First-principles data

PBEsol on HSE06 geometries gives the N$_\text{O}$-Nb$_\text{Hf}$ complex in monoclinic hafnium oxide (charge +1, spin 1/2, on the O site with 3 Hf at a mean 2.08 Å, about C1 symmetry, nucleus: Nb with 6 O at 1.92 to 2.20 Å and 1 N at 2.01 Å, part of the defect, 2.01 Å from the atom with the most spin) (remark: transition-metal guests' couplings missed their lab check; this charge is never the stable one) an isotropic part of the ⁹³Nb hyperfine tensor of -40.3 MHz and a dipolar ⁹³Nb hyperfine coupling T (A∥ = A$_{iso}$ + 2T) of -2.29 MHz.